Crystal & System & Functional & d(Si–Ge) for the bond to the leaving group [Å] & new-bond length d(Si–O) [Å] & Bond angle between the newly attached and departing groups [deg] \\
\hline
second intermediate along the reaction coordinate for Si–Ge cleavage by OH⁻ in water (SiGe modeled as a SiF3-GeH3 cluster) & 3 further explicit waters, etchant at 1 mol/L, associative path; at this point: adduct & B3LYP-D4/C-PCM & 2.394 & 1.683 & 124 \\